DFT results

With DFT (r2SCAN), we obtain for the Ca-Cu-In compound Ca2CuIn3 (space group Cm) an enthalpy of formation of -0.46 eV/atom.
Calculations on K3ZnH5 (potassium zinc hydride) (space group I4/mcm) with DFT (r2SCAN) yield a theoretical electronic band gap of 4.17 eV.
With HSEsol, we obtain for AgAlS2 (silver aluminum sulfide) (space group P3m1) an enthalpy of formation of -0.85 eV/atom.
Calculations on ordered YGa1.5Al1.5B4O12 (space group P1) with hybrid DFT (HSE06) yield a total magnetic moment per atom of 0.00 μB/atom.
With DFT (PBEsol), we obtain for Li3As (lithium arsenide) (space group P63/mmc) a bulk modulus B of 36 GPa.
Calculations on the (1 1 0) surface of HgCd2Te2Se (space group Cmc21) with r2SCAN+rVV10 yield an ionization energy of 5.61 eV.
With hybrid DFT (HSE06), we obtain for Ag8InGa7O16 (space group R-3m) a theoretical density of 7.22 g/cm³ and an energy relative to the most stable decomposition products of 15 meV per atom.
With DFT (r2SCAN), we obtain for the Ce-Ni-Pb compound CeNiPb (space group F-43m) a theoretical electronic band gap of 0.31 eV.